C dopant at the coincidence-site-lattice interface between Ru(0001) and two stacked graphene sheets, most stable site, one solute atom per 0.82 nm², matched at 13:16 surface cells, rotated by 13.9°, graphene strained by -1% and -1% by r²SCAN+rVV10 (remark: an idealized interface, with no sites tried inside the graphene) → minimum C-Ru distance from the solute 1.94 Å, net Bader charge of the C solute -0.85 e, Hirshfeld magnetic moment of the C solute 0.00 μB, C solute Voronoi volume 8.1 Å3